Simulation summary

GGA-PBEsol gives a 2-atom Sn cluster on bare TaC(100) (lowest form found, unreacted with the surface) (remark: the same calculation in r2SCAN+rVV10 missed its lab check; the program warned about an electronic state) a per-atom atomization energy of the supported cluster, to free atoms and the bare surface of 3.87 eV.
rev-vdW-DF2 gives a 2-atom Nb cluster on the bare MgO(100) surface (lowest-energy structure found, unreacted with the surface) (remark: the same calculation in r2SCAN+rVV10 missed its lab check; the program warned about an electronic state; a cluster changed between flat and heaped in this method; the heaped form may be barely stable, or a saddle) a per-atom atomization energy of the supported cluster, to free atoms and the bare surface of 3.83 eV.
rev-vdW-DF2 predicts that a 4-atom Sn cluster on Si(100)-(2×1), with one H on each dimer atom (lowest form found, unreacted with the surface) (remark: the same calculation in r2SCAN+rVV10 missed its lab check; rests on an intact structure that is metastable against reacting with the surface; the program warned about an electronic state) has a per-atom atomization energy of the supported cluster, to free atoms and the bare surface of 2.44 eV.
GGA-PBEsol predicts that Nb_2 cluster on β-Si₃N₄(101̄0) with 4.5 NH₂ and 4.5 NH groups per nm² (lowest-energy structure found, unreacted with the surface) (remark: the same calculation in r2SCAN+rVV10 missed its lab check; may include a change of the surface itself; rests on an intact structure that is metastable against reacting with the surface; the program warned about an electronic state) has a per-atom atomization energy of the supported cluster, to free atoms and the bare surface of 3.81 eV.
rev-vdW-DF2 gives a 2-atom Bi cluster on bare Ge(100), with buckled dimers (p(2×2)) (lowest form found, unreacted with the surface) (remark: the same calculation in r2SCAN+rVV10 missed its lab check) a per-atom atomization energy of the supported cluster, to free atoms and the bare surface of 3.02 eV.
GGA-PBEsol gives Pt_n (n = 6) on O-precovered W(110) (½ ML O in threefold hollows, 2×1 periodicity) (lowest-energy structure found, unreacted with the surface) (remark: the same calculation in r2SCAN+rVV10 missed its lab check; a larger cell may hold a lower, longer shape; rests on an intact structure that is metastable against reacting with the surface; the program warned about an electronic state) a per-atom atomization energy of the supported cluster, to free atoms and the bare surface of 5.64 eV.
r2SCAN+rVV10 predicts that a cluster of 6 Co atoms on α-cristobalite SiO₂(101) with 4.9 surface Cl per nm² (lowest-energy structure found, unreacted with the surface) (remark: this method missed its lab check; rests on an intact structure that is metastable against reacting with the surface) has a per-atom atomization energy of the supported cluster, to free atoms and the bare surface of 2.55 eV, a fragmentation energy into adsorbed clusters of 4 and 2 atoms of 4.21 eV and a fragmentation energy into adsorbed clusters of 3 and 3 atoms of 4.56 eV.
GGA-PBEsol predicts that Nb_2 on clean α-Al₂O₃(0001) (lowest-energy structure found, unreacted with the surface) (remark: the same calculation in r2SCAN+rVV10 missed its lab check; the program warned about an electronic state) has a per-atom atomization energy of the supported cluster, to free atoms and the bare surface of 4.49 eV.